When an Al atom (bonded to 5 O at 1.72 to 1.95 Å; 2.5 Å from the defect's centre; 3.3 Å into the amorphous Al2O3 from the interface) at an O vacancy with added S (charge +4; 5.3 Å into the amorphous Al2O3 from the interface) in a stack of amorphous Al2O3 on amorphous InGaZnO4 is calculated with PBEsol ΔSCF on HSE06 geometries (remark: atoms' shifts narrowly missed their lab check; one small model of the interface; includes a wider rearrangement of the stack; atoms move off their sites; the frozen core made Al's shifts 12% off in test molecules), the Al 2p binding energy shift with respect to the same atom without the defect is 1.84 eV, the initial-state component of the Al 2p CLS vs. the same atom in the defect-free cell is 1.88 eV and the ΔEB^final(Al 2p), screening term only, vs. the same atom without the defect is -0.04 eV.